Calculated properties

Crystal, Space group, System, Functional, K_0 [GPa]
Sr3STe2, I4/mmm, -, PET-MAD-S 1.6 (machine-learned potential), 39
zinc-blende Si0.5Ge0.5, -, under 4.5 GPa pressure, DFT-PBEsol, 101
InSnI3, C2/m, -, DFT-PBEsol, 13
Y4HfZrN6, C2/m, -, MACE-MPA-0 (machine-learned potential), 185